Formula; Space group; Case; Method; Remark; Result
NaCl; Fm-3m, No. 225; in shear on (001) along [110], other stresses relaxed; r²SCAN; -; "strain normal to the shear plane at 1.4% shear strain 0.0 %; strain normal to the shear plane at 3.5% shear strain 0.0 %; strain normal to the shear plane at 7% shear strain 0.1 %; strain normal to the shear plane at 10.5% shear strain 0.1 %; strain normal to the shear plane at 14% shear strain 0.3 %; strain normal to the shear plane at 17.5% shear strain 0.4 %"
Ag; Fm-3m, No. 225; in shear on (110) along [001], other stresses relaxed; r²SCAN; past the first instability in r2SCAN; "strain normal to the shear plane at 17.5% shear strain -1.9 %; strain normal to the shear plane at 21% shear strain -2.9 %; strain normal to the shear plane at 23% shear strain -3.6 %; strain normal to the shear plane at 24.5% shear strain -4.2 %; strain normal to the shear plane at 26.2% shear strain -5.0 %; strain normal to the shear plane at 28% shear strain -5.9 %"
ZrAl3; I4/mmm; D023 structure, in shear on (001) along [110], other stresses relaxed; r²SCAN; -; "strain normal to the shear plane at 1.4% shear strain 0.0 %; strain normal to the shear plane at 3.5% shear strain 0.1 %; strain normal to the shear plane at 7% shear strain 0.3 %; strain normal to the shear plane at 10.5% shear strain 0.7 %; strain normal to the shear plane at 14% shear strain 1.2 %; strain normal to the shear plane at 17.5% shear strain 1.8 %"
RuSi; Pm-3m; in shear on (110) along [001], other stresses relaxed; r²SCAN; past the first instability in r2SCAN; strain normal to the shear plane at 35% shear strain 9.9 %
GaAs; F-43m, No. 216; ordered substitutional alloy with Si occupying 1/8 of the As sites, neutral Ga8As7Si cell of symmetry F-43m, in shear on (111) along [11-2], other stresses relaxed; r²SCAN; -; "strain normal to the shear plane at 1.4% shear strain 0.0 %; strain normal to the shear plane at 3.5% shear strain 0.0 %; strain normal to the shear plane at 7% shear strain -0.1 %; strain normal to the shear plane at 10.5% shear strain -0.1 %; strain normal to the shear plane at 14% shear strain -0.1 %; strain normal to the shear plane at 17.5% shear strain -0.2 %"
WS2; P6_3/mmc, No. 194; 2H polytype, in shear on (10-10) along [-12-10], other stresses relaxed; r2SCAN+rVV10; -; "strain normal to the shear plane at 1.4% shear strain 0.0 %; strain normal to the shear plane at 3.5% shear strain 0.1 %; strain normal to the shear plane at 7% shear strain 0.5 %; strain normal to the shear plane at 10.5% shear strain 1.1 %"
Pd2Si; P-62m, No. 189; Fe2P-type structure, in shear on (01-10) along [0001], other stresses relaxed; r²SCAN; -; "strain normal to the shear plane at 1.4% shear strain 0.0 %; strain normal to the shear plane at 3.5% shear strain 0.2 %; strain normal to the shear plane at 7% shear strain 0.8 %"
CuBe; Pm-3m, No. 221; in shear on (112) along [-1-11], other stresses relaxed; r²SCAN; the structure may change to another form before the highest stress; "strain normal to the shear plane at 24.5% shear strain 6.0 %; strain normal to the shear plane at 26.2% shear strain 6.3 %; strain normal to the shear plane at 28% shear strain 6.5 %; strain normal to the shear plane at 28.6% shear strain 6.5 %; strain normal to the shear plane at 29.2% shear strain 6.6 %; strain normal to the shear plane at 30.3% shear strain 6.7 %"
VSi2; P6222; C40 structure, in shear on (0001) along [01-10], other stresses relaxed; r²SCAN; -; "strain normal to the shear plane at 21% shear strain 2.0 %; strain normal to the shear plane at 22.8% shear strain 2.2 %; strain normal to the shear plane at 24.5% shear strain 1.8 %"
TiAl; P4/mmm, No. 123; L10 structure, in biaxial tension in (110), equal strains in the plane, free along its normal; r²SCAN; past the first instability in r2SCAN; "out-of-plane strain at 18% biaxial strain -7.5 %; out-of-plane strain at 20% biaxial strain -7.9 %; out-of-plane strain at 22% biaxial strain -8.4 %; out-of-plane strain at 24% biaxial strain -8.9 %; out-of-plane strain at 26% biaxial strain -9.6 %"
PtAl2; Fm-3m, No. 225; fluorite-type structure, in shear on (110) along [1-10], other stresses relaxed; r²SCAN; past the first instability in r2SCAN; "strain normal to the shear plane at 35% shear strain 3.3 %; strain normal to the shear plane at 38.5% shear strain 3.9 %; strain normal to the shear plane at 42% shear strain 4.9 %; strain normal to the shear plane at 42.9% shear strain 5.4 %"
Zr; P6_3/mmc, No. 194; in shear on (0001) along [1-100], other stresses relaxed; r²SCAN; -; "strain normal to the shear plane at 1.4% shear strain 0.0 %; strain normal to the shear plane at 3.5% shear strain 0.0 %; strain normal to the shear plane at 7% shear strain 0.1 %; strain normal to the shear plane at 10.5% shear strain 0.2 %; strain normal to the shear plane at 14% shear strain 0.3 %; strain normal to the shear plane at 15.8% shear strain 0.4 %"
GaN; F-43m; in shear on (111) along [1-10], other stresses relaxed; r²SCAN; -; "strain normal to the shear plane at 21% shear strain -0.5 %; strain normal to the shear plane at 24.5% shear strain -0.7 %; strain normal to the shear plane at 28% shear strain -1.1 %; strain normal to the shear plane at 31.5% shear strain -1.3 %; strain normal to the shear plane at 35% shear strain -1.6 %; strain normal to the shear plane at 36.5% shear strain -1.7 %"
NiGe; Pnma, No. 62; MnP-type structure, axes b < a < c, in shear on (010) along [100], other stresses relaxed; r²SCAN; -; "strain normal to the shear plane at 18.6% shear strain 6.7 %; strain normal to the shear plane at 21% shear strain 8.6 %"